Computed values

an antiparallel bilayer of boron phosphide on MoS2 midway between AbA Ba and AbA Cb stacking, sites lettered from the bottom, anions in capitals, strained to a common lattice / RPA@PBEsol on r²SCAN+rVV10 geometries (remark: not checked against measurements; sensitive to the layer spacing, which this method didn't relax) / energy relative to AbA Ba stacking: -4.65 meV per unit cell
antiparallel bilayer of boron phosphide on WS2 in AbA Ac stacking, stacking written from the bottom layer up, anion sites capitalized, lattice mismatch fully accommodated by strain / LDA (remark: not checked against measurements) / energy relative to AbA Ba stacking: 22.83 meV per unit cell / vdW gap d_vdW (atomic plane to atomic plane): 3.643 Å / out-of-plane potential difference (top minus bottom, in vacuum): 97.1 mV